Computed values

Calculations on KMgPuCl$_6$ (No. 163) with r²SCAN+U yield a band center ε_3p − E$_{VBM}$ of occupied Cl states of -2.77 eV.
With r²SCAN, we obtain for NpHS (P-6m2) a band center ε_3p − E$_{VBM}$ of occupied S states of -3.61 eV.
Calculations on Hg$_3$GaAsSCl$_4$ (No. 186) with r²SCAN+rVV10 yield a band center ε_3p − E$_{VBM}$ of occupied Cl states of -2.55 eV.
Calculations on RbPaAs$_2$ (No. 166) with r²SCAN+rVV10 yield a band center ε_4s − E$_{VBM}$ of occupied As states of -9.13 eV, a 4p orbital population per As atom (occupied states) of 3.7 and a band center ε_4p − E$_{VBM}$ of occupied As states of -1.19 eV.
With r²SCAN+rVV10, we obtain for Tl$_2$AgBiCl$_6$ (No. 14) a band center ε_6s − E$_{VBM}$ of occupied Bi states of -9.75 eV, a 6p orbital population per Bi atom (occupied states) of 1.8, a 3p orbital population per Cl atom (occupied states) of 5.5 and a band center ε_3p − E$_{VBM}$ of occupied Cl states of -2.76 eV.
Calculations on Cs$_2$HgNpCl$_6$ (No. 59) with r²SCAN+rVV10 yield a band center ε_5f − E$_{VBM}$ of occupied Np states of -0.85 eV, a 3p orbital population per Cl atom (occupied states) of 5.4 and a band center ε_3p − E$_{VBM}$ of occupied Cl states of -2.50 eV.
With r²SCAN+rVV10, we obtain for Cs$_2$SnAs$_2$S$_6$ (No. 164) a band center ε_4s − E$_{VBM}$ of occupied As states of -10.73 eV, a 4p orbital population per As atom (occupied states) of 2.8, a 3p orbital population per S atom (occupied states) of 4.7 and a band center ε_3p − E$_{VBM}$ of occupied S states of -2.36 eV.
Calculations on SrCeAgSe$_3$ (No. 63) with r²SCAN+rVV10 yield a band center ε_4p − E$_{VBM}$ of occupied Se states of -2.96 eV.
Calculations on BaLaCuTe$_2$S (No. 63) with r²SCAN+rVV10 yield a band center ε_3d − E$_{VBM}$ of occupied Cu states of -1.79 eV, a 5s orbital population per Te atom (occupied states) of 1.8, a band center ε_5s − E$_{VBM}$ of occupied Te states of -10.34 eV, a 5p orbital population per Te atom (occupied states) of 4.9, a band center ε_5p − E$_{VBM}$ of occupied Te states of -1.96 eV and a 3p orbital population per S atom (occupied states) of 5.0.
With r²SCAN, we obtain for Ag2Cr3NbS8 (P2221) a band center ε_3p − E$_{VBM}$ of occupied S states of -3.42 eV.
Calculations on potassium trithiostannate (No. 2) with r²SCAN+rVV10 yield a band center ε_3p − E$_{VBM}$ of occupied S states of -1.23 eV.
Calculations on RbTlAu$_2$Se$_2$ (No. 38) with r²SCAN+rVV10 yield a band center ε_5d − E$_{VBM}$ of occupied Au states of -3.53 eV, a 4p orbital population per Se atom (occupied states) of 4.7 and a band center ε_4p − E$_{VBM}$ of occupied Se states of -2.51 eV.